Crystal	System	Functional	Remark	Result
C-substituted GaAlAs₂ (P-4m2, 6.25% of the As sublattice, dopant concentration 1.4×10²¹ cm⁻³)	neutral dopants arranged periodically in an ordered alloy, fixed undoped r2SCAN cell, without spin-orbit interaction	r2SCAN	not checked against measurements	host-core-aligned shift of the valence band maximum (VBM) with doping 0.082 eV; unfolded weight at the valence band edge Ev 96 %; projection of the VBM state onto C 3.4 %; CBM shift upon doping, with host-core alignment 0.019 eV; Bloch character retained by the conduction band edge 96 %; projection of the CBM state onto C 2.0 %
cubic BN (F-43m) doped with Be on 1.56% of the B sites (1.3×10²¹ cm⁻³)	periodically repeated neutral dopants, lattice constants fixed at the undoped r2SCAN values, no SOC	HSE06 on r²SCAN geometries	not checked against measurements	host-core-aligned shift of the valence band maximum (VBM) with doping 0.151 eV; unfolded weight at the valence band edge Ev 94 %; projection of the VBM state onto Be 1.5 %; CBM shift upon doping, with host-core alignment 0.058 eV; Bloch character retained by the conduction band edge 100 %; projection of the CBM state onto Be 0.7 %
InSb:C (F-43m, N_C = 9.0×10²⁰ cm⁻³, 6.25% of In sites)	regular array of uncharged dopant atoms, r2SCAN+rVV10-optimized cell of the undoped host, spin-orbit effects omitted	TASK on r²SCAN geometries	not checked against measurements; its carriers are neither clearly free nor bound	host-core-aligned shift of the valence band maximum (VBM) with doping -0.063 eV; unfolded weight at the valence band edge Ev 90 %; projection of the VBM state onto C 1.0 %
cubic SrTiO₃ (Pm-3m) doped with Nb on 6.25% of the Ti sites (1.0×10²¹ cm⁻³)	periodically repeated neutral dopants, lattice constants fixed at the undoped r2SCAN values, no SOC	r2SCAN	not checked against measurements; forms that distort the whole host were lower	host-core-aligned shift of the valence band maximum (VBM) with doping -0.070 eV; unfolded weight at the valence band edge Ev 100 %; projection of the VBM state onto Nb 0.0 %; CBM shift upon doping, with host-core alignment 0.023 eV; Bloch character retained by the conduction band edge 98 %; projection of the CBM state onto Nb 6.2 %
InGaZnO₄:B (R3m, 11.1% substitution on the Zn site, [B] = 1.4×10²¹ cm⁻³)	Ga/Zn layer-ordered crystal, periodic neutral dopants on Cs sites, pristine r2SCAN cell, no SOC	LAK on r²SCAN geometries	not checked against measurements; another form is close in energy, and other methods may prefer it	host-core-aligned shift of the valence band maximum (VBM) with doping -0.098 eV; unfolded weight at the valence band edge Ev 68 %; projection of the VBM state onto B 0.0 %; CBM shift upon doping, with host-core alignment -0.085 eV; Bloch character retained by the conduction band edge 97 %; projection of the CBM state onto B 0.6 %
wurtzite CdSe (P6₃mc) in which 1.39% of the Se sites hold Cl, a dopant density of 2.4×10²⁰ cm⁻³	regular array of uncharged dopant atoms, r2SCAN+rVV10-optimized cell of the undoped host, spin-orbit effects omitted	TASK on r²SCAN geometries	not checked against measurements	host-core-aligned shift of the valence band maximum (VBM) with doping -0.024 eV; unfolded weight at the valence band edge Ev 98 %; projection of the VBM state onto Cl 0.1 %; CBM shift upon doping, with host-core alignment -0.046 eV; Bloch character retained by the conduction band edge 99 %; projection of the CBM state onto Cl 0.4 %
Cl-substituted GaN (P63mc, N-site dopant fraction 1.39%, dopant density 6.1×10²⁰ cm⁻³)	periodically repeated neutral dopants, lattice constants fixed at the undoped r2SCAN values, no SOC	LAK on r²SCAN geometries	not checked against measurements	host-core-aligned shift of the valence band maximum (VBM) with doping -0.047 eV; unfolded weight at the valence band edge Ev 97 %; projection of the VBM state onto Cl 0.1 %; CBM shift upon doping, with host-core alignment -0.080 eV; Bloch character retained by the conduction band edge 98 %; projection of the CBM state onto Cl 0.4 %
cubic BN (F-43m) doped with Sn on 6.25% of the B sites (5.3×10²¹ cm⁻³)	periodically repeated neutral dopants, lattice constants fixed at the undoped r2SCAN values, no SOC	HSE06 on r²SCAN geometries	not checked against measurements	host-core-aligned shift of the valence band maximum (VBM) with doping -0.034 eV; unfolded weight at the valence band edge Ev 84 %; projection of the VBM state onto Sn 4.9 %; CBM shift upon doping, with host-core alignment -0.504 eV; Bloch character retained by the conduction band edge 93 %; projection of the CBM state onto Sn 21 %
bulk AlSb (F-43m) in which O substitutes for 6.25% of the Sb (N_O = 1.1×10²¹ cm⁻³)	q = 0 dopants in a periodic supercell, undoped-host r2SCAN+rVV10 lattice parameters, 3m site symmetry, scalar-relativistic	r2SCAN	not checked against measurements	host-core-aligned shift of the valence band maximum (VBM) with doping -0.059 eV; unfolded weight at the valence band edge Ev 70 %; projection of the VBM state onto O 0.9 %; exchange splitting of the valence band maximum (minority minus majority spin) -0.005 eV; CBM shift upon doping, with host-core alignment 0.028 eV; Bloch character retained by the conduction band edge 71 %
AlAs:Ge (F-43m, N_Ge = 6.8×10²⁰ cm⁻³, 3.12% of Al sites)	periodically repeated neutral dopants, lattice constants fixed at the undoped r2SCAN values, no SOC	r2SCAN	not checked against measurements	host-core-aligned shift of the valence band maximum (VBM) with doping -0.017 eV; unfolded weight at the valence band edge Ev 100 %; projection of the VBM state onto Ge 0.7 %; exchange splitting of the valence band maximum (minority minus majority spin) 0.010 eV; CBM shift upon doping, with host-core alignment -0.022 eV; Bloch character retained by the conduction band edge 99 %
2H-MoTe₂ (P63/mmc) with a substitutional Br_Te density of 4.1×10²⁰ cm⁻³ (1.56% of the Te sublattice)	bulk layered crystal, periodic neutral dopants, undoped r2SCAN+rVV10 lattice, site symmetry 3m, no SOC	LAK on r²SCAN+rVV10 geometries	not checked against measurements; another form is close in energy, and other methods may prefer it	host-core-aligned shift of the valence band maximum (VBM) with doping -0.016 eV; unfolded weight at the valence band edge Ev 99 %; projection of the VBM state onto Br 0.1 %; exchange splitting of the valence band maximum (minority minus majority spin) 0.013 eV; CBM shift upon doping, with host-core alignment -0.036 eV; Bloch character retained by the conduction band edge 88 %
Si (Fd-3m) with Be on 1.56% of the Si sites (7.7×10²⁰ cm⁻³)	periodic array of neutral dopants, at the undoped r2SCAN lattice, no spin-orbit coupling	LAK on r²SCAN geometries	not checked against measurements	host-core-aligned shift of the valence band maximum (VBM) with doping 0.227 eV; unfolded weight at the valence band edge Ev 89 %; projection of the VBM state onto Be 5.8 %; CBM shift upon doping, with host-core alignment 0.103 eV; Bloch character retained by the conduction band edge 99 %; projection of the CBM state onto Be 0.5 %
cubic ZnS (F-43m) doped with Cl on 6.25% of the S sites (1.6×10²¹ cm⁻³)	periodically repeated neutral dopants, lattice constants fixed at the undoped r2SCAN values, no SOC	r2SCAN	not checked against measurements	host-core-aligned shift of the valence band maximum (VBM) with doping -0.112 eV; unfolded weight at the valence band edge Ev 94 %; projection of the VBM state onto Cl 1.4 %; CBM shift upon doping, with host-core alignment -0.151 eV; Bloch character retained by the conduction band edge 99 %; projection of the CBM state onto Cl 2.8 %
2H-MoS₂ (P63/mmc) with a substitutional Zr_Mo density of 7.7×10²⁰ cm⁻³ (4.17% of the Mo sublattice)	periodically doped bulk layered solid, neutral dopants, cell held at the pristine r2SCAN+rVV10 size and shape, no spin-orbit interaction	TASK on r²SCAN+rVV10 geometries	not checked against measurements; its carriers just fill a band of the ordered array, and might be free in a random alloy	host-core-aligned shift of the valence band maximum (VBM) with doping 0.136 eV; unfolded weight at the valence band edge Ev 86 %; projection of the VBM state onto Zr 2.8 %; CBM shift upon doping, with host-core alignment 0.032 eV; Bloch character retained by the conduction band edge 93 %; projection of the CBM state onto Zr 0.2 %
bulk InP (F-43m) in which B substitutes for 6.25% of the In (N_B = 1.2×10²¹ cm⁻³)	regular array of uncharged dopant atoms, r2SCAN+rVV10-optimized cell of the undoped host, spin-orbit effects omitted	r2SCAN	not checked against measurements	host-core-aligned shift of the valence band maximum (VBM) with doping -0.005 eV; unfolded weight at the valence band edge Ev 90 %; projection of the VBM state onto B 0.6 %; CBM shift upon doping, with host-core alignment -0.234 eV; Bloch character retained by the conduction band edge 92 %; projection of the CBM state onto B 3.4 %
AlAs (F-43m) with Te on 3.12% of the As sites (6.8×10²⁰ cm⁻³)	periodic array of neutral dopants, at the undoped r2SCAN lattice, no spin-orbit coupling	TASK on r²SCAN geometries	not checked against measurements	host-core-aligned shift of the valence band maximum (VBM) with doping -0.051 eV; unfolded weight at the valence band edge Ev 100 %; projection of the VBM state onto Te 2.6 %; CBM shift upon doping, with host-core alignment -0.093 eV; Bloch character retained by the conduction band edge 100 %; projection of the CBM state onto Te 2.8 %
bulk BP (F-43m) in which Te substitutes for 6.25% of the P (N_Te = 2.7×10²¹ cm⁻³)	periodically repeated neutral dopants, lattice constants fixed at the undoped r2SCAN values, no SOC	r2SCAN	not checked against measurements	host-core-aligned shift of the valence band maximum (VBM) with doping -0.090 eV; unfolded weight at the valence band edge Ev 98 %; projection of the VBM state onto Te 4.9 %; CBM shift upon doping, with host-core alignment -0.175 eV; Bloch character retained by the conduction band edge 99 %; projection of the CBM state onto Te 8.5 %
Se-substituted SnO₂ (P42/mnm, Sn-site dopant fraction x = 4.17%, N_Se = 1.1×10²¹ cm⁻³)	periodically repeated neutral dopants, lattice constants fixed at the undoped r2SCAN values, no SOC	r2SCAN	not checked against measurements	host-core-aligned shift of the valence band maximum (VBM) with doping 0.005 eV; unfolded weight at the valence band edge Ev 100 %; projection of the VBM state onto Se 0.0 %
2H-MoTe₂ (P63/mmc) with a substitutional Si_Te density of 5.4×10²⁰ cm⁻³ (2.08% of the Te sublattice)	periodically doped bulk layered solid, neutral dopants, cell held at the pristine r2SCAN+rVV10 size and shape, no spin-orbit interaction	LAK on r²SCAN+rVV10 geometries	not checked against measurements	host-core-aligned shift of the valence band maximum (VBM) with doping -0.018 eV; unfolded weight at the valence band edge Ev 95 %; projection of the VBM state onto Si 0.2 %; CBM shift upon doping, with host-core alignment 0.003 eV; Bloch character retained by the conduction band edge 93 %; projection of the CBM state onto Si 0.2 %
bismuth-doped Si₃Ge (P-4m2) containing 1.9×10²⁰ cm⁻³ of substitutional Bi_Ge (1.56% of that sublattice)	neutral dopants arranged periodically in an ordered alloy, fixed undoped r2SCAN cell, without spin-orbit interaction	TASK on r²SCAN geometries	not checked against measurements	host-core-aligned shift of the valence band maximum (VBM) with doping -0.008 eV; unfolded weight at the valence band edge Ev 100 %; projection of the VBM state onto Bi 0.6 %; CBM shift upon doping, with host-core alignment -0.088 eV; Bloch character retained by the conduction band edge 94 %; projection of the CBM state onto Bi 4.0 %